According to optB86b-vdW on r2SCAN geometries, vacancy-assisted magnesium migration in AlSc [Pm-3m] (substitutional on the Al site, paired with V_Al) (remark: not checked against measurements; the whole cell distorts, so it may depend on the cell's size; an upper bound; activation energies built on it missed their lab check) has a migration energy for three-dimensional diffusion of 2.62 eV and a maximum saddle-point energy of the dopant-moving jumps, with the lowest dopant–vacancy pair as zero of 2.22 eV.

According to PBEsol on r2SCAN geometries, Zn migration by the vacancy mechanism in Pd2Si [P-62m] (on Pd's site, paired with a vacancy of Pd) (remark: not checked against measurements; activation energies built on it missed their lab check) has a migration barrier within the (001) plane of 1.26 eV, an E_m (3D), upper bound of 1.45 eV and a maximum saddle-point energy of the dopant-moving jumps, with the lowest dopant–vacancy pair as zero of 0.36 eV.

According to r2SCAN, Pt_{i} diffusion in α-quartz germania (path: the lowest for long-range travel along one line, charge +2) (remark: not checked against measurements) has a diffusion barrier of 1.04 eV.

At the optB86b-vdW on r2SCAN geometries level, vacancy-assisted osmium migration in niobium disilicide [P6222] (substitutional on the Nb site, paired with V_Nb) (remark: not checked against measurements; an upper bound; activation energies built on it missed their lab check) shows a migration barrier E_m (∥ [001]) of 5.06 eV, an E_m (3D), upper bound of 5.37 eV and a maximum saddle-point energy of the dopant-moving jumps, with the lowest dopant–vacancy pair as zero of 4.46 eV.

According to r2SCAN, vacancy-assisted scandium migration in dinickel silicide [Pnma] (substitutional on the Ni site, paired with a Ni vacancy, b < a < c setting) (remark: not checked against measurements; activation energies built on it missed their lab check) has a migration barrier E_m (∥ [100]) of 1.98 eV, an upper bound on E_m for in-plane migration in (001) of 2.01 eV, an E_m (3D), upper bound of 2.29 eV and a maximum saddle-point energy of the dopant-moving jumps, with the lowest dopant–vacancy pair as zero of 1.98 eV.

According to RPBE, diffusion of the O interstitial or interstitialcy in bulk rock-salt TiN (remark: not checked against measurements) has a migration barrier E_m of 0.88 eV.

According to RPBE on r2SCAN geometries, Sn migration by the vacancy mechanism in TaC [Fm-3m] (on Ta's site, paired with a vacancy of Ta) (remark: not checked against measurements; activation energies built on it missed their lab check) has a migration energy for three-dimensional diffusion of 5.01 eV and a maximum saddle-point energy of the dopant-moving jumps, with the lowest dopant–vacancy pair as zero of 1.83 eV.

According to r2SCAN, vacancy-assisted bismuth migration in molybdenum phosphide [P-6m2] (substitutional on the P site, paired with V_P) (remark: not checked against measurements; activation energies built on it missed their lab check) has a migration barrier within the (001) plane of 2.62 eV, an E_m (3D), upper bound of 3.56 eV and a maximum saddle-point energy of the dopant-moving jumps, with the lowest dopant–vacancy pair as zero of 2.62 eV.

According to PBEsol on r2SCAN geometries, Pt_{i} diffusion in titanium disilicide [Cmcm] (a < c < b) (remark: not checked against measurements) has a migration barrier E_m (∥ [100]) of 2.58 eV, a migration barrier within the (010) plane of 2.69 eV, an E_m (3D), upper bound of 3.71 eV and a highest saddle-point energy along the Pt diffusion path relative to bulk Pt of 4.01 eV.

According to optB86b-vdW on r2SCAN geometries, vacancy-assisted lithium migration in tantalum hemicarbide [P-3m1] (substitutional on the Ta site, paired with V_Ta) (remark: not checked against measurements; activation energies built on it missed their lab check) has a migration barrier within the (001) plane of 3.46 eV, an E_m (3D), upper bound of 5.89 eV and a maximum saddle-point energy of the dopant-moving jumps, with the lowest dopant–vacancy pair as zero of 2.32 eV.

At the HSE06 level, diffusion of the B interstitial or interstitialcy along the Σ5 (310)[001] symmetric tilt grain boundary in diamond-cubic Si (defect charge state +1) (remark: not checked against measurements; no finite-size charge correction) shows a [001] migration barrier of 0.86 eV, a [1-30] migration barrier of 0.83 eV and a lowest-direction migration energy relative to bulk of 0.06 eV.

According to optB86b-vdW on r2SCAN geometries, vacancy-assisted niobium migration in dititanium nitride [P42/mnm] (substitutional on the Ti site, paired with V_Ti) (remark: not checked against measurements; activation energies built on it missed their lab check) has a migration energy for three-dimensional diffusion of 2.74 eV and a maximum saddle-point energy of the dopant-moving jumps, with the lowest dopant–vacancy pair as zero of 2.74 eV.

According to PBEsol, diffusion of the pair of substitutional O and a vacancy on N sites along the (10-13) twin boundary in WC-type TaN (remark: not checked against measurements) has a [1-210] migration barrier of 2.70 eV, a [30-3-2] migration barrier of 5.38 eV, a lowest-direction migration energy relative to bulk of -0.96 eV and a migration barrier in the easiest direction minus the bulk's, plus the segregation energy of -4.92 eV.

At the RPBE level, diffusion of the pair of substitutional Cu and a vacancy on Al sites along the Σ11 (113)[1-10] symmetric tilt grain boundary in L12 Al3Sc (remark: not checked against measurements; a lower path may exist) shows a [1-10] migration barrier of 0.76 eV, a [33-2] migration barrier of 1.16 eV, a lowest-direction migration energy relative to bulk of -0.25 eV and a migration barrier in the easiest direction minus the bulk's, plus the segregation energy of -0.07 eV.

According to r2SCAN, diffusion of the pair of substitutional Cu and a vacancy on Si sites along the Σ11 (113)[1-10] symmetric tilt grain boundary in fluorite NiSi2 (remark: not checked against measurements) has a [1-10] migration barrier of 1.34 eV, a [33-2] migration barrier of 2.07 eV, a lowest-direction migration energy relative to bulk of -0.30 eV and a migration barrier in the easiest direction minus the bulk's, plus the segregation energy of 0.09 eV.

At the r2SCAN level, vacancy-assisted diffusion of substitutional niobium on tungsten sites in bcc tungsten (path: the lowest for long-range travel) shows a diffusion barrier of 1.87 eV.

At the r2SCAN level, Cr migration by the interstitial mechanism in WN [Pm-3m] (remark: not checked against measurements) shows a migration energy for three-dimensional diffusion of 6.16 eV and a highest saddle-point energy along the Cr diffusion path relative to bulk Cr of 5.21 eV.

At the RPBE level, vacancy-assisted diffusion of substitutional silver on tantalum sites in bcc tantalum (path: the lowest for long-range travel) shows a diffusion barrier of 0.91 eV.

According to RPBE on r2SCAN geometries, Ni_{i} diffusion in ditungsten nitride [I41/amd] (remark: not checked against measurements; the host's order may not be its lowest; a lower, disordered structure isn't counted) has a migration energy for three-dimensional diffusion of 2.32 eV and a highest saddle-point energy along the Ni diffusion path relative to bulk Ni of 5.21 eV.

At the RPBE on r2SCAN geometries level, vacancy-assisted lithium migration in TiRu [Pm-3m] (substitutional on the Ti site, paired with V_Ti) (remark: not checked against measurements; an upper bound; activation energies built on it missed their lab check) shows a migration energy for three-dimensional diffusion of 2.46 eV and a maximum saddle-point energy of the dopant-moving jumps, with the lowest dopant–vacancy pair as zero of 1.40 eV.

At the r2SCAN level, diffusion of the interstitial F along the coincidence interface of C54 TiSi2(001) with Si-terminated 3C-SiC(111) (surface cells 3:7, twist θ = 10.7°, ε(SiC) = 1.6% and 1%, a < b < c) (remark: this method missed its lab check; an idealized interface; some host atoms leave their sites in the lowest form) shows a [110] migration barrier of 1.66 eV, an activation energy for in-plane migration normal to [110] of 1.66 eV, a lowest-direction migration energy relative to bulk of 1.31 eV and a migration barrier in the easiest direction minus the bulk's, plus the segregation energy of -0.88 eV.

At the r2SCAN level, vacancy-assisted silver migration in iridium oxide [P42/mnm] (substitutional on the Ir site, paired with V_Ir) (remark: not checked against measurements; a structure wasn't relaxed in its final electronic state; activation energies built on it missed their lab check) shows a migration barrier E_m (∥ [001]) of 4.65 eV, an E_m (3D), upper bound of 4.93 eV and a maximum saddle-point energy of the dopant-moving jumps, with the lowest dopant–vacancy pair as zero of 4.65 eV.

According to optB86b-vdW on r2SCAN geometries, Ca migration by the vacancy mechanism in WC [P-6m2] (on W's site, paired with a vacancy of W) (remark: not checked against measurements; activation energies built on it missed their lab check) has a migration barrier within the (001) plane of 4.35 eV, an E_m (3D), upper bound of 4.42 eV and a maximum saddle-point energy of the dopant-moving jumps, with the lowest dopant–vacancy pair as zero of 1.00 eV.

According to r2SCAN, vacancy-assisted niobium migration in zirconium disilicide [Cmcm] (substitutional on the Zr site, bound to V_Zr, lattice parameters c < a < b) (remark: not checked against measurements; activation energies built on it missed their lab check) has a migration barrier within the (010) plane of 5.34 eV, an E_m (3D), upper bound of 5.63 eV and a maximum saddle-point energy of the dopant-moving jumps, with the lowest dopant–vacancy pair as zero of 5.34 eV.